Compound, Case, Functional, Remark, Solute segregation energy to the lowest-energy site from a substitutional site in bulk Mo (negative if bound) [eV]
P at the bcc Mo Σ5 (310)[001] symmetric tilt GB, areal solute density 1/0.78 nm⁻², r2SCAN meta-GGA, this method missed its lab check, -1.62